{"compound": "Ca5LaN4", "space_group": "C2/m, #12", "system": "(100) surface, 22.7 Å film", "method": "GGA-PBEsol", "density of states within about 0.2 eV of the Fermi level [states/eV per atom]": 0.309}
{"compound": "SbNbSe4", "space_group": "C2/m, #12", "system": "2D sheet, 1 layer", "method": "DFT-LDA", "remark": "doubtful: the cells may differ in a second way, such as a distortion that only some of them made, so their differences needn't come from the stated change", "density of states within about 0.2 eV of the Fermi level [states/eV per atom]": 0.207}
{"compound": "Ta3MoSi2", "space_group": "Fmm2, #42", "system": "(110) surface, 6.5 Å film", "method": "r²SCAN", "density of states within about 0.2 eV of the Fermi level [states/eV per atom]": 0.575}
{"compound": "RhPt2B", "space_group": "Pmmn, #59", "method": "HSE12s", "density of states within about 0.2 eV of the Fermi level [states/eV per atom]": 0.440}
{"compound": "Y6Rh5Cu", "space_group": "Cmmm, #65", "system": "(010) surface, 14.3 Å film", "method": "HSE", "density of states within about 0.2 eV of the Fermi level [states/eV per atom]": 0.520}
{"compound": "GdMn2Si2", "space_group": "I4/mmm, #139", "system": "(100) surface, 3.9 Å film", "method": "PBEsol+SOC", "density of states within about 0.2 eV of the Fermi level [states/eV per atom]": 0.909, "largest spin moment on one atom [μB]": 6.687, "largest orbital moment on one atom, in size [μB]": 0.092}
{"compound": "TiTa6Nb2", "space_group": "P-3m1, #164", "system": "(11-20) surface, 9.2 Å film", "method": "mBEEF", "remark": "doubtful", "density of states within about 0.2 eV of the Fermi level [states/eV per atom]": 1.446}
{"compound": "TaMo2B2", "space_group": "P4/mbm, #127", "system": "(100) surface, 9.1 Å film", "method": "r²SCAN", "density of states within about 0.2 eV of the Fermi level [states/eV per atom]": 0.547}
{"compound": "Ba2Pt2Al", "space_group": "R-3m, #166", "method": "GGA-PBEsol", "density of states within about 0.2 eV of the Fermi level [states/eV per atom]": 0.703}
{"compound": "In2NAs", "space_group": "Pmc21", "method": "r2SCAN+SOC", "density of states within about 0.2 eV of the Fermi level [states/eV per atom]": 0.045}
{"compound": "Hf2MnIn", "space_group": "P4/mmm", "system": "(110) surface, 8.9 Å film", "method": "v2-sregTM", "density of states within about 0.2 eV of the Fermi level [states/eV per atom]": 0.682}
{"compound": "Nb6MoCr", "space_group": "I4/mmm, #139", "system": "(100) surface, 9.0 Å film", "method": "HSE", "remark": "doubtful: the cells may be in different spin or electronic states, so their differences needn't come from the stated change", "density of states within about 0.2 eV of the Fermi level [states/eV per atom]": 0.728}
{"compound": "CaRhGeSi2", "space_group": "I4mm, #107", "method": "GGA-PBEsol", "density of states within about 0.2 eV of the Fermi level [states/eV per atom]": 0.387}
{"compound": "ZrMoS2Te2", "space_group": "Cm, #8", "system": "2D sheet, 2 layers", "method": "DFT-LDA", "density of states within about 0.2 eV of the Fermi level [states/eV per atom]": 0.783}
{"compound": "Ca3Pt4Ga2", "space_group": "C2/m, #12", "system": "(110) surface, 7.8 Å film", "method": "r2SCAN+SOC", "remark": "doubtful", "density of states within about 0.2 eV of the Fermi level [states/eV per atom]": 0.431}
{"compound": "Ba2SrGe6", "space_group": "Immm, #71", "system": "(100) surface, 7.0 Å film", "method": "r²SCAN", "density of states within about 0.2 eV of the Fermi level [states/eV per atom]": 0.279}